Computed values

With DFT-PBEsol, we obtain for the (010) surface of TiSi in Cmmm (4.1 Å film) a work function Φ of 3.69 eV.